DFT results

Mo1 Ta2 W2 (I4mm, tetragonal) by PBEsol+DMFT => largest lasting magnetic moment of any d shell in the paramagnetic regime 0.000 Bohr magnetons, largest instantaneous d-shell magnetic moment 1.720 Bohr magnetons, mass enhancement m*/m 1.015